DFT results

With ωB97M-V//ωB97X-D3(BJ), we obtain for the gas-phase dissociation AsHEt⁻ → AsH + C2H5⁻ (remark: not checked against measurements) a dissociation energy at 0 K of 3.61 eV.

Calculations on the gas-phase dissociation InH2(SMe)⁺ → InH2 + SMe⁺ with ωB97M-V//ωB97X-D3(BJ) (remark: not checked against measurements) yield a dissociation energy at 0 K of 3.83 eV.

Calculations on the gas-phase reaction CrO$_2$Br$_2$⁻ → CrO$_2$Br + Br⁻ with ωB97M-V//ωB97X-D3(BJ) (remark: not checked against measurements; unsure, as CCSD(T) disagrees; the double hybrid and the other functionals disagree) yield a dissociation energy at 0 K of 3.10 eV.

Calculations on the reaction OsI⁺(g) → Os⁺(g) + I(g) with ωB97M-V//ωB97X-D3(BJ) (remark: not checked against measurements; includes a large, rough spin-orbit shift) yield a dissociation energy at 0 K of 2.62 eV.

Calculations on the gas-phase dissociation TiCl2(NEt2)⁻ → TiCl(NEt2)⁻ (rearranged) + Cl with ωB97M-V//ωB97X-D3(BJ) (remark: not checked against measurements) yield a dissociation energy at 0 K of 5.44 eV.

Calculations on the gas-phase dissociation HfCl3(NEt2)⁻ → HfCl3⁻ + NEt2 with ωB97M-V//ωB97X-D3(BJ) (remark: not checked against measurements) yield a dissociation energy at 0 K of 3.52 eV.

With ωB97M-V//ωB97X-D3(BJ), we obtain for the gas-phase dissociation AuCl(CNMe)⁺ → Au(CNMe) + Cl⁺ (CNMe: methyl isocyanide) (remark: not checked against measurements) a dissociation energy at 0 K of 8.52 eV.

With ωB97M-V//ωB97X-D3(BJ), we obtain for the gas-phase dissociation AsOCl3⁻ → AsCl3 + O⁻ (remark: not checked against measurements) a dissociation energy at 0 K of 4.22 eV.

Calculations on the gas-phase dissociation NbF5⁻ → NbF4⁻ + F with ωB97M-V//ωB97X-D3(BJ) (remark: not checked against measurements) yield a dissociation energy at 0 K of 5.53 eV.

With ωB97M-V//ωB97X-D3(BJ), we obtain for the gas-phase dissociation AlH(NHtBu)⁺ → AlH⁺ + NHtBu (remark: not checked against measurements) a dissociation energy at 0 K of 4.80 eV.

With ωB97M-V//ωB97X-D3(BJ), we obtain for formation of the O⁺ fragment ion from gaseous COS⁺ by neutral loss of CS (remark: not checked against measurements; unsure, as CCSD(T) disagrees) a dissociation energy at 0 K of 9.69 eV.

Calculations on the AsOI⁻ + I dissociation channel of isolated AsOI$_2$⁻ with ωB97M-V//ωB97X-D3(BJ) (remark: not checked against measurements) yield a dissociation energy at 0 K of 2.45 eV.

Calculations on the gas-phase dissociation SiF2(OtBu)⁻ → SiF2⁻ + OtBu with ωB97M-V//ωB97X-D3(BJ) (remark: not checked against measurements) yield a dissociation energy at 0 K of 4.64 eV.

With ωB97M-V//ωB97X-D3(BJ), we obtain for the gas-phase reaction ZrHCl$_3$⁻ → ZrHCl$_2$ + Cl⁻ (remark: not checked against measurements) a dissociation energy at 0 K of 3.01 eV.

With ωB97M-V//ωB97X-D3(BJ), we obtain for the gas-phase dissociation FeCp⁻ → Fe⁻ + Cp (remark: not checked against measurements; unsure, as CCSD(T) disagrees) a dissociation energy at 0 K of 3.10 eV.

With ωB97M-V//ωB97X-D3(BJ), we obtain for cleavage of free Ru(C$_2$H$_4$)(CO)⁺ into Ru(CO) and C$_2$H$_4$ with the charge remaining on Ru(CO) (remark: not checked against measurements; unsure, as CCSD(T) disagrees) a dissociation energy at 0 K of 1.90 eV.

Calculations on the gas-phase dissociation ReO2(OH)⁺ → ReO(OH)⁺ + O with ωB97M-V//ωB97X-D3(BJ) (remark: not checked against measurements) yield a dissociation energy at 0 K of 5.72 eV.

With ωB97M-V//ωB97X-D3(BJ), we obtain for the gas-phase dissociation RhCl(PF3)2⁺ → Rh(PF3)2 + Cl⁺ (remark: not checked against measurements) a dissociation energy at 0 K of 7.76 eV.

With ωB97M-V//ωB97X-D3(BJ), we obtain for the gas-phase dissociation InMe(OMe)⁺ → In(OMe)⁺ + CH3 (remark: not checked against measurements) a dissociation energy at 0 K of 2.34 eV.

With ωB97M-V//ωB97X-D3(BJ), we obtain for the gas-phase dissociation GaMeEt⁻ → GaMe + C2H5⁻ (remark: not checked against measurements) a dissociation energy at 0 K of 2.41 eV.

Calculations on the gas-phase dissociation Ru(C2Me2)(CO)4⁺ → Ru(C2Me2)(CO)3 + CO⁺ (C2Me2: 2-butyne) with ωB97M-V//ωB97X-D3(BJ) (remark: not checked against measurements) yield a dissociation energy at 0 K of 8.09 eV.

With ωB97M-V//ωB97X-D3(BJ), we obtain for the gas-phase dissociation NiH(acac)⁻ → Ni(acac)⁻ + H (acac: acetylacetonato) (remark: not checked against measurements) a dissociation energy at 0 K of 3.39 eV.

With ωB97M-V//ωB97X-D3(BJ), we obtain for formation of the O⁺ fragment ion from gaseous RuOI⁺ by neutral loss of RuI (remark: not checked against measurements; a ground state's spin is unsure; spin-contaminated) a dissociation energy at 0 K of 9.26 eV.

With ωB97M-V//ωB97X-D3(BJ), we obtain for the gas-phase dissociation GaF3(NCMe)⁻ → GaF3⁻ + MeCN (NCMe: acetonitrile) (remark: not checked against measurements) a dissociation energy at 0 K of 0.40 eV.

Calculations on the gas-phase dissociation AlH2(NHtBu)⁺ → AlH2⁺ + NHtBu with ωB97M-V//ωB97X-D3(BJ) (remark: not checked against measurements) yield a dissociation energy at 0 K of 3.07 eV.

With ωB97M-V//ωB97X-D3(BJ), we obtain for the gas-phase dissociation GaMe3(PH3)⁻ → GaMe3⁻ + PH3 (remark: not checked against measurements; the ion is at best metastable; a dipole-bound anion wouldn't show in this basis) a dissociation energy at 0 K of 0.18 eV.

Calculations on GaH⁺ formation from gaseous Ga(O)H⁺ by neutral loss of O with ωB97M-V//ωB97X-D3(BJ) (remark: not checked against measurements) yield a dissociation energy at 0 K of 2.88 eV.

Calculations on the gas-phase dissociation CF3CH2CHF2⁻ (rearranged) → CHF2CH2CF2 + F⁻ (parent molecule: 1,1,1,3,3-pentafluoropropane) with ωB97M-V//ωB97X-D3(BJ) (remark: not checked against measurements; the ion is at best metastable) yield a dissociation energy at 0 K of 1.67 eV.

With ωB97M-V//ωB97X-D3(BJ), we obtain for the gas-phase dissociation Zn(O2CH)2⁻ (rearranged) → Zn(O2CH) + O2CH⁻ (remark: not checked against measurements) a dissociation energy at 0 K of 1.76 eV.

With ωB97M-V//ωB97X-D3(BJ), we obtain for the gas-phase dissociation GeCl2I2⁺ → GeCl2I⁺ + I (remark: not checked against measurements) a dissociation energy at 0 K of 0.90 eV.

Calculations on the gas-phase dissociation MoEtCl⁺ → MoCl⁺ + C2H5 with ωB97M-V//ωB97X-D3(BJ) (remark: not checked against measurements) yield a dissociation energy at 0 K of 2.84 eV.

Calculations on the gas-phase reaction Re(OH)$_3$⁻ → Re(OH)$_2$ + OH⁻ with ωB97M-V//ωB97X-D3(BJ) (remark: not checked against measurements; includes a large, rough spin-orbit shift; a ground state's spin is unsure) yield a dissociation energy at 0 K of 2.86 eV.